HfO2 (Pca21), Al on Hf's site next to a vacancy of O, charge 0, spin 1/2, on the O site with 4 Hf at a mean 2.18 Å, about C1 symmetry, nucleus: O with 4 Hf at 2.12 to 2.22 Å, 2.21 Å from the atom with the most spin | hybrid DFT (HSE06) (remark: the electron may be partly the host's own) | l = 1 component of the spin population in the atom's PAW sphere: 0.013 electrons
sapphire (alumina), Ge substitutional on Al adjacent to a N substitutional on O, charge -1, spin 1/2, about C1 symmetry, nucleus: O with 3 Al at 1.79 to 1.91 Å, 2.39 Å from the atom with the most spin | hybrid DFT (HSE06) (remark: this charge is never the stable one) | l = 1 component of the spin population in the atom's PAW sphere: 0.065 electrons
aluminum nitride (AlN), S substitutional on N adjacent to a Ti substitutional on Al, charge 0, spin 1, about C3v symmetry, nucleus: N with 4 Al at 1.93 to 1.94 Å and 1 Ti at 2.42 Å, 2.42 Å from the atom with the most spin | hybrid DFT (HSE06) | l = 1 component of the spin population in the atom's PAW sphere: 0.006 electrons